Computed values

compound  symmetry  system  functional  result
Tl$_3$CeU$_2$Se$_6$  C2/m, no. 12  -  r2SCAN+rVV10  hole effective mass along a 1.5 m₀; m*$_h$,b 3.5 m₀
La$_6$NiGa$_2$  P$\bar{6}$2m, no. 189  -  DFT (r2SCAN)  ρλ along the worst axis 36.5 ×10⁻¹⁶ Ω m²
UOCl$_2$  Pbam, no. 55  -  r2SCAN+U  n-type DOS effective mass 12 m₀; effective DOS N$_c$ (T = 300 K) 1.1e+21 per cm³; separation between the lowest conduction band and the next one of the same spin 0.00 eV; ΔE from CBM to opposite-spin CBM 1.03 eV; hole eff. mass 46 m₀; hole density-of-states effective mass 14 m₀
La$_2$IrAl$_3$  P6$_3$/mmc, no. 194  193Ir Mössbauer resonance  DFT (r2SCAN)  isomer shift (IS) at the Ir site relative to Ir metal 0.29 mm/s
C$_{13}$H$_8$F$_2$O  C2/c, no. 15  -  r2SCAN+rVV10  number of electrons in occupied 2p states per F atom 5.3; occupied F 2p band center relative to the valence band maximum -5.63 eV
Y$_2$Ni$_2$Pt$_5$Ga  P4/mbm, no. 127  -  DFT (r2SCAN)  total DOS at the Fermi energy calculated with SOC 0.63 per eV per atom
SnTeSe$_4$  C2/m, no. 12  -  r2SCAN+rVV10  linear pressure coefficient of E$_g$ -111 meV/GPa; theoretical hydrostatic deformation potential of the gap (dE_g/dlnV) 2.92 eV; theoretical direct band gap deformation potential ∂E$_g$,dir/∂ln V -0.47 eV; bulk modulus under hydrostatic loading 26.3 GPa
PdC$_{10}$N$_2$H$_8$Br$_2$Cl$_2$  P$\bar{1}$, no. 2  -  r2SCAN+rVV10  m$_h$* (18° from b*) 46 m₀
Y$_2$Pd$_2$Cu$_{15}$  R$\bar{3}$m, no. 166  -  DFT (r2SCAN)  unscreened free-carrier plasma energy ħω_p 4.44 eV; lowest unscreened intraband plasma energy over electric-field directions 4.23 eV; lowest plasmon frequency 7.74 eV; plasmonic figure of merit −ε′/ε″ at 633 nm 0.41; solar absorptivity of the opaque material 29 %; VLT (10 nm film) 26 %
Ba6PtAu2Zn  R3  -  DFT (r2SCAN)  elastic stiffness C11 27.8 GPa; elastic stiffness C12 12.8 GPa; elastic stiffness C13 15.5 GPa; elastic stiffness C33 30.3 GPa; elastic stiffness C44 10.8 GPa; elastic stiffness C14 -1.5 GPa
FeCo$_2$SnN  P4/mmm, no. 123  -  DFT (r2SCAN)  shear modulus μ 87.7 GPa; Young's modulus of elasticity 227 GPa; Poisson's ratio 0.30; calculated density 8.88 g/cm^3; bulk modulus under hydrostatic loading 185 GPa; universal elastic anisotropy (A$_U$) 0.22
CeNpSe$_2$S  Cmcm, no. 63  -  hybrid DFT (HSE06)  theoretical E$_g$ 0.40 eV
C$_9$H$_6$N$_2$O$_5$  P$\bar{1}$, no. 2  -  DFT (r2SCAN)  E$_g$ (r2SCAN, no SOC) 2.17 eV
K$_3$ScCl$_6$  R$\bar{3}$, no. 148  -  r2SCAN+rVV10  cell volume per atom 31.1 Å^3/atom
AuAlTe  C2/m, no. 12  -  r2SCAN+rVV10  elastic stiffness C11 93.2 GPa; elastic stiffness C12 46.2 GPa; elastic stiffness C13 30.5 GPa; elastic stiffness C22 110 GPa; elastic stiffness C23 21.7 GPa; elastic stiffness C33 20.6 GPa
ScPt9Ga2  P4/mmm  -  DFT (r2SCAN)  small-sphere absorption in water over the 400–700 nm range 8.9 μm²/μm³; small-sphere absorption in water over the 700–1350 nm range 4.3 μm²/μm³